GaMe3 adsorbed on fluorinated anatase TiO2(001), with 4.7 terminal F per nm², associative (non-dissociative) adsorption at 0.78 nm⁻² by HSE06-D3//r2SCAN+rVV10 (remark: not checked against measurements; the real surface's reconstruction is left out) => E_slab+ads − E_slab − E_ads,free -0.82 eV
bare hexagonal La2O3(0001), Mo atom (bonded to 2 O and 2 Cl, and to O of the surface) of intact adsorbed MoO2Cl2, coverage 0.83 per nm² by r2SCAN on r2SCAN+rVV10 geometries => Bader charge on Mo in the ground state 2.55 e
Si on Hf's site near the interface of HfO2 on Si(001), HfO2/Si(001) interface 1 (upper Si face), 3.5 Å into the a-HfO2, site coordinated by 8 O by DFT-HSE06 (remark: one site in one model; shallow levels aren't counted) => thermodynamically stable charge state across the entire band gap of Si 0.00 e
β-Ga2O3 (C2/m), Ca on Ga's site next to Ti on Ga's site, charge +1, spin 1/2, on the Ga site with 6 O at a mean 2.00 Å and the Ga site with 6 O at a mean 2.00 Å, about C1 symmetry, nucleus: O with 3 Ga at 1.84 to 1.97 Å, 2.79 Å from the atom with the most spin by r2SCAN on HSE06 geometries => electric quadrupole interaction constant eQV_zz/h of O-17 3.41 MHz, Voronoi spin population of the atom 0.101 electrons
a-Ga-Zn-O (cation ratio Ga:Zn = 1:2), O atom (bonded to 1 Ga and 2 Zn; 3.08 Å from the defect) at an O vacancy holding one H (charge +1; as H on metal; the missing O was bonded to 1 Ga and 3 Zn; nearest metals Zn at 1.8 Å, Zn at 1.9 Å, Zn at 2.8 Å, Ga at 3.0 Å and Zn at 3.2 Å) by DFT-r2SCAN (remark: such values missed their lab check; a learned potential made the glass; includes a lasting rearrangement of the glass; the sign means little, as η is near 1) => ¹⁷O NMR quadrupolar coupling parameter C_Q 3.91 MHz, η_Q 0.90
amorphous indium gallium oxide (3:1 In:Ga) with one O replaced by F by HISS (remark: a learned potential made the glass; not checked against measurements; a lower hop is often missed; one hop doesn't show how mobile it is) => site-to-site σ of the lowest single-hop barrier, F moving in charge state +1 0.54 eV
a-In-Zn-O (cation ratio In:Zn = 1:5), Zn atom (neighbours O at 1.90, 1.95, 1.97 and 2.04 Å; nearest metal Zn at 2.68 Å), defect-free, melt-quenched sample 6 by LAK ΔSCF on r2SCAN geometries (remark: not checked against measurements; a learned potential made the glass) => Zn 2p XPS binding energy shift vs. the mean over Zn atoms in the defect-free film -0.24 eV
Ta(110) bearing 0.8 terrace Cl per nm², etch step *Ta + *Cl → TaCl(g) (the Ta is an adatom, and takes Cl from the terrace), 1.23 nm² supercell by r2SCAN+rVV10 (remark: not checked against measurements; the open-shell product is less sure) => reaction energy with the separated products as the final state 7.18 eV, desorption energy of the product molecule 6.57 eV, ΔE_des of the volatile product from its most stable adsorbed configuration located 6.70 eV
NbSi2 (P6_222, hexagonal), point defect Co_{Nb} by optB86b-vdW on r2SCAN geometries => local magnetic moment on Co 0 μB
an extra Ag atom in amorphous SiBCN with 8% H, charge -1, Fermi level at mid-gap, mean over cells' lowest sites by HSE06 on r2SCAN geometries (remark: not checked against measurements; the glass is a bond-switching model; the guest binds to a flaw of the glass in some cells) => solution energy relative to a free silver atom -1.40 eV
alpha-quartz SiO2, v_{O}–F_{O}, M_tot = 0 μ_B at q = +3, M_tot = 1 μ_B at q = +2, metastable state at q = +3 by DFT-HSE06 (remark: one charge is never the lowest (negative U); the pair isn't bound at some charges; an unsure charge correction; one vibration describes it poorly; such values missed their lab check) => Huang–Rhys factor S for relaxation in charge state +3 from the geometry of charge state +2 72, ħω_eff, charge state q = +3, along the +3/+2 configuration coordinate 30 meV, Huang–Rhys factor S for relaxation in charge state +2 from the geometry of charge state +3 70, ħω_eff, charge state q = +2, along the +3/+2 configuration coordinate 43 meV
single W adatom on the Pd(100) surface by DFT-PBEsol => nearest-neighbour distance to Pd at the saddle point for the most facile hop 2.24 Å, vertical distance above the clean surface's outermost atom at the saddle of the minimum-barrier hop 1.41 Å, Bader charge at the saddle point of the lowest-barrier hop 0.77 e, size of the adatom's Hirshfeld spin moment at the activated state of the easiest hop 1.15 μB
hexagonal BN, Mg_{B}–Mg_{B}, defect charge -1, spin quantum number S = 1/2, quasi-C1 symmetry, lattice fixed at experiment by DFT-HSE06 (remark: this charge is never the stable one) => total spin population on the B atoms 0.01 electrons, total spin population on the Mg atoms 0.01 electrons, total spin population on the N atoms 0.98 electrons
monoclinic ZrO2 (P21/c), Fe on Zr's site, charge -2, spin 2, about C1 symmetry, nucleus: O with 3 Zr at 2.11 to 2.21 Å and 1 Fe at 2.24 Å, 2.24 Å from the atom with the most spin, mean of 2 alike by r2SCAN on HSE06 geometries (remark: in a test radical the isotropic part was over 25% off the all-electron value) => Fermi contact hyperfine coupling a_iso of ¹⁷O -8.13 MHz, ¹⁷O anisotropic hfi parameter (A∥ − a)/2 -1.41 MHz
w-AlN, Li_{Al}–Ga_{Al}, charge +1, spin 3/2, about Cs symmetry, nucleus: N with 3 Al at 1.89 to 1.92 Å and 1 Li at 2.09 Å, with the most spin, mean of 2 alike by DD-PBE0 on HSE06 geometries => ¹⁴N isotropic hyperfine coupling constant 5.97 MHz, axial part b of the ¹⁴N hyperfine interaction (A∥ = a_iso + 2b) 11.2 MHz, ¹⁴N nuclear quadrupole coupling constant 5.41 MHz, Voronoi spin population of the atom 0.717 electrons
wurtzite GaN (P6_3mc, hexagonal), Mg_{Ga}–In_{Ga}, charge 0, spin 1/2, about C1 symmetry, nucleus: Ga with 4 N at 1.91 to 1.96 Å, 1.91 Å from the atom with the most spin, the highest in isotropic coupling's size of 3 such by DFT-HSE06 (remark: may not be the lowest state of this charge; the cell is far too small for this state; sensitive to the k-mesh) => ⁶⁹Ga quadrupolar coupling constant C_Q -11.6 MHz, quadrupolar asymmetry parameter η_Q 0.26, Voronoi spin population of the atom -0.003 electrons, atomic s spin population ρ_s (PAW sphere) -0.002 electrons, PAW-sphere p spin population of the atom -0.002 electrons, atomic d spin population ρ_d (PAW sphere) 0.004 electrons
bare monoclinic HfO2(001), ordered monolayer of the carboxylic acid C7HF5O2 (R-COOH → RCOO* + H*, R = pentafluorophenyl, H* on a surface anion), 2.53 molecules per nm², 2 per cell by optB88-vdW on rev-vdW-DF2 geometries (remark: this kind of calculation missed its lab check; such changes were mostly too negative; the surface may rebuild to a lower form; includes a rearrangement of the surface) => coating-induced vacuum level shift without band bending -0.88 eV
zinc-blende GaAs (F-43m, cubic), v_{As}–Ga_{As}, charge +2, spin 1/2, about Cs symmetry, nucleus: Ga with 4 Ga at 2.35 to 2.46 Å, part of the defect and with the most spin by PBEsol on HSE06 geometries (remark: probably depends on the cell's size; the isotropic part lacks core polarization) => A_iso(⁶⁹Ga) -20.1 MHz, dipolar hyperfine coupling T(⁶⁹Ga) (A∥ = A_iso + 2T) 56.9 MHz
unsaturated bond on a Ge atom bonded to three other Ge atoms, close to the interface of HfO2 on Ge(001), 0.7 Å into the Ge from interface 2, the lower (001) face of Ge against HfO2, total charge +1, reaction: Ge-H → bare Ge + H in a nearby bond by r2SCAN + transition-state theory with a kT/h prefactor (remark: one path at one site in one model; an end point may not be fully relaxed; a carrier stays in the bands, so the reacting atoms have another charge; not checked against measurements) => log10 of the forward rate constant (s⁻¹) from the ZPE-corrected barrier at 125 °C -7.2, log10 of the forward rate constant (s⁻¹) from the ZPE-corrected barrier at 400 °C 1.3
the aqueous cleavage of the Si-O bond of SiF3-OSi(OH)3 (a cluster model of SiO2) by HF2⁻, 2 further explicit waters, etchant at 1 mol/L, associative path by PBE0-D3(BJ)/SMD//B3LYP-D4 (remark: this method missed its lab check) => effective activation Gibbs energy at 25 °C (maximum rise above the lowest preceding minimum, reactants included) 34.4 kJ mol⁻¹, log10 of the Eyring rate constant per bond (s⁻¹) at 25 °C and 1 M etchant 6.8
cubic Y2O3, Zr_{Y}–Zr_{Y}, charge -1, spin 1/2, on the Y site with 6 O at a mean 2.28 Å and the Y site with 6 O at a mean 2.28 Å, about C1 symmetry, nucleus: O with 1 Zr at 2.16 Å and 3 Y at 2.25 to 2.32 Å, 2.16 Å from the atom with the most spin by DFT-HSE06 => PAW-sphere p spin population of the atom 0.010 electrons
Ti2AlC (P6_3/mmc, hexagonal), point defect Au_{i} by DFT-r2SCAN => Au Bader charge -2.96 e, local magnetic moment on Au 0 μB, Ω_rel 15.4 Å³, closest Au-Al contact 2.35 Å, closest Au-Ti contact 2.87 Å
Be-doped GaAlAs2 (P-4m2, 3.12% of Ga sites substituted, 3.4×10²⁰ cm⁻³), non-SOC calculation, ordered alloy host at its undoped r2SCAN lattice constants, periodic neutral impurity array by DFT-r2SCAN (remark: not checked against measurements) => E(lowest split CBM level, doped) − E_CBM(undoped) 0.032 eV, spectral weight of the lowest level of the split conduction band edge 91 %, change in energy on doping of the second-lowest level arising from the conduction band edge splitting 0.120 eV, unfolding weight of the second CBM sublevel in order of increasing energy 7 %
HfB2 (P6/mmm), Si on Hf's site, rich limits set by the pure elements or spontaneous vacancies, ignoring other compounds by DFT-r2SCAN (remark: not checked against measurements; may not be converged with the cell's size) => heat of solution of bulk silicon at the Hf-rich limit 6.59 eV, heat of solution of bulk silicon at the B-rich limit 3.38 eV
stibnite Sb2S3, point defect Ru_{i}, each chemical potential set to the energy per atom of the pure element by rev-vdW-DF2 with HSE06 band edges (remark: a lower state may be missing; not checked against measurements) => energy of defect formation with the Fermi level at the gap centre 0.93 eV, ground-state defect charge for E_F − E_V = E_g/2 2 e
dissociation of adsorbed SiHCl3 into adsorbed SiHCl2 and Cl on the F-covered, Si-terminated Mo3Si(110) surface (14.8 F nm⁻²), supercell area of 1.35 nm² by harmonic transition-state theory on optB88-vdW//rev-vdW-DF2 (remark: the same calculation in rev-vdW-DF2 missed its lab check on clean surfaces' barriers; the surface itself rearranges; the layer rearranges into a lower form than its reference; the layer has a lower arrangement that the search missed; the barrier may be too high, as the path starts above the reactants' lowest state; counts from the reactant's rearranged layer; the top may be too high, as its layer is in a higher form than the reactant's; may include a further rebuilding of the surface; a lower path may have been missed) => log10(k_f/s⁻¹) at 200 °C -28.1, log10(k_f/s⁻¹) at 300 °C -21.2, log10(k_f/s⁻¹) at 400 °C -16.4
H-Si(100) surface (2×1, 1 H on each dimer atom), etch step (*Si)2(*SiH)SiH + H2O2(g) → (*Si)(*SiH)SiH(OH) + *Si(OH) (H2O2 breaking the Si-Si back bond; biaxially strained by -2%), cell area 1.14 nm² by HSE06-D3(BJ)//r2SCAN+rVV10 (remark: not checked against measurements) => product energy relative to the separated reactants -3.83 eV
Aurivillius-phase SrBi2Ta2O9 (Cmc2_1, orthorhombic), point defect Ca_{Bi}, each chemical potential set to the energy per atom of the pure element by rev-vdW-DF2 with HSE06 band edges (remark: not checked against measurements) => energy of defect formation with the Fermi level at the gap centre -3.31 eV, ground-state defect charge for E_F − E_V = E_g/2 -1 e
elementary step CH3OH* → CH3O* + H* on Rh(111) precovered with 1.9 cyclopentadienyl groups per nm², supercell area of 1.57 nm² by r2SCAN+rVV10//rev-vdW-DF2 (remark: the same calculation in rev-vdW-DF2 missed its lab check on clean surfaces' barriers; any barrier to entering the layer is left out; the slab's lower magnetic state isn't used) => transition-state energy referenced to the vapor-phase reactant 0.00 eV
Co(PF2)(PF3)(a) → Co(PF2)(a) + PF3(a), CoAl(110), Al/Co termination by harmonic transition-state theory on optB88-vdW//rev-vdW-DF2 (remark: the same calculation in rev-vdW-DF2 missed its lab check on barriers; a ligand is bound by another atom than usual; the saddle has no imaginary mode on a rigid slab; an earlier saddle may be higher) => log10 of the reverse rate constant in s⁻¹ at 300 °C, per site at unit coverages 10.5
defect complex V_O + 2 H near the heterointerface of an amorphous La2O3 film on amorphous HfO2, in the amorphous HfO2, 0.5 Å away from interface 1 by DFT-HSE06 (remark: one site in one model; a lower structure may be missing; includes a wider rearrangement of the stack; not checked against measurements) => ΔE of the passivation reaction with H2 molecules as reference, E_F = midgap of a-La2O3 (ΔE < 0 exothermic) -1.01 eV
amorphous In-Zn oxide (In:Zn = 1:2), O atom (bonded to 1 In and 3 Zn; 3.36 Å from the defect) at an O vacancy with one H 2.9 Å away (charge -1; as H on metal; the missing O was bonded to 4 Zn; the metals nearest to the vacant site are Zn at 1.5 Å, Zn at 1.6 Å, Zn at 1.8 Å, Zn at 2.3 Å and Zn at 3.2 Å) by DFT-r2SCAN (remark: such values missed their lab check; a learned potential made the glass; it may ionize in a larger cell; metals trap two of the electrons, and in HSE06 such forms are almost never as stable as charge +1) => ¹⁷O NMR quadrupolar coupling parameter C_Q -1.35 MHz, η_Q 0.46